When Co4NiPd3 in No. 71 is calculated with SevenNet-l3i5 (machine-learned potential), the lowest optical phonon at the zone centre (negative if imaginary) is 73.31 cm⁻¹.
We ran PBEsol on RbGdTe2 in R-3m (remark: without LO-TO splitting) and found that its highest zone-center phonon is 143 cm-1.
We ran PBEsol on CoRu3Sc2 in No. 166 (remark: without LO-TO splitting) and found that its highest zone-center phonon is 315 cm-1.
When Ni6CuCo in P4/mmm is calculated with PBEsol, the magnetic moment is 0.6 μB/atom.